{"formula": "barium lead scandium oxide BaPbSc4O8", "sg": "Pm, monoclinic", "xc": "DFT-HSE06", "theoretical E_gap [eV]": 4.99}
{"formula": "Sr-Au-Bi compound SrAuBi", "sg": "R3m, rhombohedral", "xc": "PET-MAD-S 1.6 (machine-learned potential)", "ΔE (vs. P-6m2 phase) [meV/atom]": 12.27}
{"formula": "MgTaRuIr", "sg": "F-43m", "xc": "DFT-r2SCAN", "cell volume per atom [Å³/atom]": 15.2}
{"formula": "NiAg2CuAl4", "sg": "P3m1", "xc": "DFT-PBEsol", "cell volume per atom [Å³/atom]": 14.9}
{"formula": "Hf-Ti-Pd compound Hf3TiPd12", "sg": "P-3m1, trigonal", "xc": "SevenNet-0 (machine-learned potential)", "c44 [GPa]": 30.17, "Poisson's ratio ν_H in the Hill approximation": 0.393, "polycrystalline P-wave velocity [km s⁻¹]": 4.321, "S-wave velocity of the polycrystalline material [km s⁻¹]": 1.818, "elastic Debye temperature θ_D [K]": 243.0}
{"formula": "Fe-Zn-Cd compound FeZn5Cd", "sg": "Ama2, orthorhombic", "xc": "DFT-PBEsol", "theoretical E_gap [eV]": 0.00}
{"formula": "KRbGeF6", "sg": "P312, trigonal", "xc": "PET-MAD-S 1.6 (machine-learned potential)", "G_VRH [GPa]": 8.70, "Young's modulus E in the Hill approximation [GPa]": 22.80, "c11 [GPa]": 46.15, "c12 [GPa]": 30.19, "c13 [GPa]": 11.85, "c33 [GPa]": 16.85}
{"formula": "thorium zirconium titanium oxide ThZrTiO6", "sg": "Cm, monoclinic", "case": "+1.6% uniaxial strain along [100], other dimensions held", "xc": "DD-RSH-CAM+SOC", "theoretical E_gap [eV]": 6.34}
{"formula": "lanthanum zinc cadmium arsenide La4ZnCdAs8", "sg": "I-42m, tetragonal", "case": "+1.5% uniaxial strain along [100]", "xc": "DFT-r2SCAN", "cell volume per atom [Å³/atom]": 24.9}
{"formula": "Ac2OH4", "sg": "R-3m, rhombohedral", "xc": "TM", "theoretical E_g (direct) [eV]": 3.088}
{"formula": "C6N6O3", "sg": "P2_1, monoclinic", "case": "+1.5% biaxial strain in the (001) plane", "xc": "HSE06+D3(BJ)", "theoretical E_gap [eV]": 3.78}
{"formula": "copper magnesium germanide Cu6MgGe", "sg": "P4/mmm, tetragonal", "xc": "r2SCAN+rVV10", "cell volume per atom [Å³/atom]": 12.5}
{"formula": "Ba4PI5", "sg": "Immm, orthorhombic", "xc": "DFT-PBEsol", "cell volume per atom [Å³/atom]": 44.0}
{"formula": "lithium rhodium oxide Li3RhO4", "sg": "I4/mmm, tetragonal", "xc": "DFT-r2SCAN", "mass density [g/cc]": 3.825, "average distance from each atom to its closest neighbor [angstrom]": 1.985, "cell parameter a [angstrom]": 5.321, "unit-cell parameter c [angstrom]": 5.755, "d_avg (Li site to first-shell neighbours) [angstrom]": 2.279}
{"formula": "Nb-Pd-Pt compound Nb6PdPt", "sg": "Pm-3, cubic", "xc": "DFT-HSE06", "theoretical E_gap [eV]": 0.00}
{"formula": "calcium aluminum niobium oxide Ca2AlNbO6", "sg": "Fm-3m, cubic", "case": "on the lattice of Sr2AlNbO6", "xc": "DFT-r2SCAN", "Poisson's ratio ν_H in the Hill approximation": 0.238, "polycrystalline P-wave velocity [km s⁻¹]": 8.331, "S-wave velocity of the polycrystalline material [km s⁻¹]": 4.886, "elastic Debye temperature θ_D [K]": 708.1}